Formula; Space group; System; Functional; Remark; Theoretical band gap [eV]
ordered In0.8Al0.2Sb; I-4m2; -; HSE06; -; 0.6
FeNi2Ag; R-3m; -; HSE06; -; 0.0
SiH3I; Pmn21; external pressure of 3 GPa; r²SCAN+D3(BJ); -; 2.9
ordered InAs0.2Sb0.8; Cm; -; HSE06; -; 0.2
MnAl2Te4; I-42m; -; PBEsol+DMFT; -; 1.6
Fe2Si (diiron silicide); P-3m1; +1.5% shear, axes [0001] and [11-20]; PBEsol+SOC; -; 0.0
TiSe (titanium monoselenide); Pnma; -; HSE12; -; 0.0
Zr2InZn6; P6/mmm; -; HSE06; -; 0.0
hexagonal lithium phosphide; P63/mmc; -; HSE06@PBE; -; 1.3
K2BaSrI6; R3; (0001) plane strained biaxially by -0.5%; r²SCAN0; -; 6.1
ordered Sn0.2Ge0.7Si0.1; Cm; -; r2SCAN; doubtful: the gap is so narrow that the bands may be crossed or inverted; 0.0
InAl2As2Bi; Pm; -; r²SCAN0; doubtful; 0.8